First-principles data

Calculations on Ag$_{3}$LiCd$_{2}$ (P-3m1) with PET-OMat-S (machine-learned potential) yield a G$_{H}$ of 12.77 GPa, a Hill-averaged Young's modulus of 35.89 GPa, a highest Gamma-point phonon wavenumber of the calculated cell of 272.4 cm⁻¹, an excess enthalpy over a mechanical mixture of Pm-3m AgCd and Pm-3m AgLi of -30.26 meV atom⁻¹, a ν$_{H}$ of 0.405 and a polycrystalline P-wave velocity of 3.112 km/s.
Calculations on the point defect Te$_\text{S}$ in a sheet of WS$_{2}$ (1 in 24) with PBEsol (remark: doubtful) yield an electron affinity (EA) of 3.86 eV.
Calculations on the (110) surface of rutile TiO2 (P42/mnm) (9.7 Å film) with PBEsol yield a γ$_{surf}$ of 0.85 J/m². When TiO2 (rutile, P42/mnm) is measured, the mean surface energy is 2.2 J/m² (calorimetry).
Calculations on Zn substituting for Al in Ga3Al2N5 (I-4m2) (25% Zn) with r2SCAN yield a cell parameter a of 3.158 Å, a unit cell dimension c of 22.43 Å, a doped-site bond distance d$_{avg}$, averaged over the 4 nearest neighbours of 2.019 Å and a relative change in volume per atom of 1.530 %.
With WC, we obtain for the (0 1 0) Li$_{4}$SiGeO$_{6}$ surface (Cm) (4.7 Å film) an electron affinity (EA) of 1.71 eV.
Calculations on the (0 1 0) HfSiO$_{4}$ surface (Cmmm) (13.0 Å film) with PBEsol yield a calculated E$_{g}$ of 1.47 eV. Experiment gives bulk HfSiO4 (amorphous) a band gap of 6.0 eV.
With r2SCAN, we obtain for the (1 0 0) ZrTa$_{4}$C$_{5}$ surface (C2/m) (9.1 Å film) (remark: doubtful: it includes the strain energy of another functional's geometry) a γ$_{surf}$ of 3.70 J/m².
With r2SCAN+D3(BJ), we obtain for a sheet of WMoS2Se2 (Cm) (2 layers) (remark: doubtful) a VBM depth below vacuum of 5.39 eV.
With r2SCAN, we obtain for Cd$_{3}$S$_{2}$Se (Cm) an average distance from S to its 4 nearest neighbors of 2.557 Å.
With PBE, we obtain for Fe substituting for Sn in SnPtSe4 (P-3m1) (1 in 4) (remark: doubtful) a mean density of states in a window of roughly ±0.4 eV centred on E$_{F}$ of 0.311 states/eV per atom.
With PBE+D3(BJ), we obtain for a two-dimensional structure of MoSeTe (R3m) (2 layers) (remark: doubtful) an electron affinity (EA) of 3.42 eV.
With r2SCAN+D3(BJ), we obtain for the point defect Nb$_\text{Hf}^{0}$ in HfZrNbS$_{6}$ (P3m1) (36-atom cell) a mean density of states in a window of roughly ±0.4 eV centred on E$_{F}$ of 0.351 states/eV per atom.